Computed values

gaseous MoF4(NH2), name: amidotetrafluoromolybdenum
functional: binary-encounter-Bethe (BEB) theory on Hartree-Fock orbitals with an ωB97M-V threshold
remark: not checked against measurements
electron-impact ionisation rate coefficient for Maxwellian electrons at kT = 2 eV: 5e-17 m³/s
electron-impact ionisation rate coefficient for Maxwellian electrons at kT = 3 eV: 5.3e-16 m³/s

bare TiC(100), ordered monolayer of the thiol C18H38S (R-SH → RS* + ½ H2, R = octadecyl)
functional: optB88-vdW on rev-vdW-DF2 geometries
remark: this kind of calculation missed its lab check
most favourable monolayer density in terms of energy per molecule (of 3.57, 4.29 and 5.36): 3.57 molecules/nm²